First-principles data

Within r²SCAN, Ba2Si3Te2O12 (Fdd2) is found to have a magnetic moment per atom of 0.00 Bohr magnetons per atom.

Within r²SCAN+rVV10, ScSiSe₃ (P3̄1m) is found to have a magnetic moment per atom of 0.00 Bohr magnetons per atom.